We ran r2SCAN+rVV10 on Hg4BClF3 [P1, no. 1] and found that its magnetic moment per atom is 0.00 μB per atom.
We ran DFT-r2SCAN on Zr3As2 [Pnma, no. 62] and found that its magnetic moment per atom is 0.00 μB per atom.
We ran DFT-r2SCAN on SrLaCd2Ge2 [P-3m1] and found that its magnetic moment per atom is 0.00 μB per atom.
When K2Li4Cu9Si5 [P4/nmm, no. 129] is calculated with DFT-r2SCAN, the magnetic moment per atom is 0.00 μB per atom.